Computed values

We ran r2SCAN meta-GGA on the Lu_Hf–Cu_i center in monoclinic HfO2 (q = 0) (remark: such values missed their lab check) and found that its initial-state O 1s core-level shift (CLS, binding-energy scale) from pristine bulk for one atom in the shell 3.0 Å from the defect center, higher in value of the shell's 2 site classes is 0.15 eV, its initial-state chemical shift of the oxygen 1s binding energy for one atom 3.2 Å from the centre of the defect, referenced to the perfect lattice is 0.62 eV, its initial-state chemical shift of the oxygen 1s binding energy for one atom 3.3 Å from the centre of the defect, referenced to the perfect lattice is -0.10 eV, its initial-state chemical shift of the oxygen 1s binding energy for one atom 3.4 Å from the centre of the defect, referenced to the perfect lattice is -0.21 eV and its initial-state chemical shift of the oxygen 1s binding energy for one atom 3.9 Å from the centre of the defect, referenced to the perfect lattice is 0.00 eV.
When Cu on Mg's site in MgO (Fm-3m) (charge -1) is calculated with r2SCAN meta-GGA (remark: such values missed their lab check), the O 1s binding-energy shift from the defect-free crystal in the initial-state approximation (average of 6 atoms 2.2 Å from the defect center) is -0.62 eV.
When the Al_Zr–La_Zr center in monoclinic ZrO2 (q = -2) is calculated with r2SCAN meta-GGA (remark: such values missed their lab check), the O 1s binding-energy shift from the defect-free crystal in the initial-state approximation (average of 2 atoms 3.3 Å from the defect center) is -0.62 eV, the initial-state O 1s BE shift vs. pristine bulk (one atom at 3.4 Å from the defect center, lower-valued of 2 distinct environments there) is -1.10 eV, the initial-state O 1s core-level shift (CLS, binding-energy scale) from pristine bulk for one atom in the shell 3.4 Å from the defect center, higher in value of the shell's 2 site classes is -0.57 eV, the initial-state chemical shift of the oxygen 1s binding energy for one atom 3.8 Å from the centre of the defect, referenced to the perfect lattice is -0.33 eV, the initial-state chemical shift of the oxygen 1s binding energy for one atom 4.0 Å from the centre of the defect, referenced to the perfect lattice is -0.53 eV and the initial-state chemical shift of the oxygen 1s binding energy for one atom 4.3 Å from the centre of the defect, referenced to the perfect lattice is -0.56 eV.
We ran r2SCAN meta-GGA on the Hf_Ga–H_i center in beta-Ga2O3 (q = 0, 6-fold coordinated Ga site, host Ga–O bond lengths 1.94–2.07 Å) (remark: such values missed their lab check) and found that its O 1s binding-energy shift from the defect-free crystal in the initial-state approximation (average of 2 atoms 3.5 Å from the defect center) is -0.04 eV and its O 1s binding-energy shift from the defect-free crystal in the initial-state approximation (average of 2 atoms 5.3 Å from the defect center) is 0.15 eV.
When Hf on La's site next to Sr on La's site in hexagonal La2O3 (P-3m1) (charge 0, on the O site with 4 La at 2.37 to 2.45 Å) is calculated with r2SCAN meta-GGA (remark: such values missed their lab check), the initial-state chemical shift of the oxygen 1s binding energy for one atom 3.5 Å from the centre of the defect, referenced to the perfect lattice is 0.29 eV, the initial-state O 1s BE shift vs. pristine bulk (one atom at 3.9 Å from the defect center, lower-valued of 2 distinct environments there) is -0.16 eV, the initial-state O 1s core-level shift (CLS, binding-energy scale) from pristine bulk for one atom in the shell 3.9 Å from the defect center, higher in value of the shell's 2 site classes is 0.25 eV and the initial-state chemical shift of the oxygen 1s binding energy for one atom 5.2 Å from the centre of the defect, referenced to the perfect lattice is -0.21 eV.